First-principles data

Sr2Mn3As2O2 (I4/mmm) by hybrid DFT (HSE06) -> calculated E_gap 0.00 eV
PbCu2(TeO3)2Cl2 (P2_1) by DFT (r2SCAN) -> calculated E_gap 1.40 eV
Ba4FeOs2O12 (R-3m) by hybrid DFT (HSE06) -> calculated E_gap 0.00 eV
K6ZnO4 (P6_3mc) by DFT (r2SCAN) -> calculated E_gap 2.11 eV
TlFe2S3 (P21/m) by hybrid DFT (HSE06) -> calculated E_gap 2.29 eV
C16H6CuN8 (P-1) by hybrid DFT (HSE06) -> calculated E_gap 0.16 eV
BaPdSn (P2_1/c) by hybrid DFT (HSE06) -> calculated E_gap 0.00 eV
IrWTe4 (Cm) by hybrid DFT (HSE06) -> calculated E_gap 0.67 eV
Be4(P2S6)3 (C2/m) by hybrid DFT (HSE06) -> calculated E_gap 2.75 eV
bismuth scandate (R3c) by hybrid DFT (HSE06) -> calculated E_gap 4.29 eV
La5InTe8 (I-4) by hybrid DFT (HSE06) -> calculated E_gap 1.12 eV
C30H41KO6Si (R3m) by hybrid DFT (HSE06) -> calculated E_gap 3.90 eV
Ni3Pt (P6_3/mmc) by DFT (r2SCAN) -> calculated E_gap 0.00 eV
C10H13CuN3O7 (P-1) by hybrid DFT (HSE06) -> calculated E_gap 3.65 eV
BiMnSe2 (R-3m) by hybrid DFT (HSE06) -> calculated E_gap 0.00 eV
CuAlAt4 (I-4) by hybrid DFT (HSE06) -> calculated E_gap 2.61 eV
Ni4Pd4Pt (I4/mmm) by hybrid DFT (HSE06) -> calculated E_gap 0.00 eV
TlCoIrCl6 (C2) by hybrid DFT (HSE06) -> calculated E_gap 3.27 eV
Al2SeSCl2 (Cm) by hybrid DFT (HSE06) -> calculated E_gap 4.53 eV
U2N2Se (P-3m1) by hybrid DFT (HSE06) -> calculated E_gap 1.10 eV
Cs2TaSeBr5 (I4mm) by hybrid DFT (HSE06) -> calculated E_gap 2.56 eV
Rb4H3Cl (Cmmm) by hybrid DFT (HSE06) -> calculated E_gap 4.24 eV
CeAu4Si2 (Cmmm) by hybrid DFT (HSE06) -> calculated E_gap 0.00 eV
La4BiAs2Te (P2/m) by r²SCAN+rVV10 -> calculated E_gap 0.00 eV